Calculated properties

[r2SCAN+rVV10] Na3PS2Se2 (#42): density ρ = 2.99 g/cc, E_coh = 3.30 eV atom⁻¹
[r2SCAN+rVV10] Hg(CN)2 (I-42d): density ρ = 4.28 g/cc, decomposition energy ΔEd (compound minus competing phases) = 585 meV atom⁻¹, E_coh = 4.58 eV atom⁻¹ [experiment: density = 3.996 g/cm³]
[r2SCAN, from the Fermi surface] C2LuRe (#194): direction-averaged plasma frequency = 2.57 eV
[r2SCAN+rVV10] alpha-NaVO3 (C2/c): magnetic moment per atom = 0.00 μB per atom
[DFT-r2SCAN] AlNaO2 (#122): calculated band gap Eg = 4.87 eV
[PBEsol against the same mixture] ordered Ga0.5Al0.5Cl2 (#88), compare: mixture: PBEsol energy relative to the mixture of competing phases = 48 meV atom⁻¹
[r2SCAN+rVV10] AgCdSe2Tl (#10): average volume per atom = 26.4 A^3/atom
[DFT-r2SCAN] half-Heusler RhSbZr: calculated band gap Eg = 1.30 eV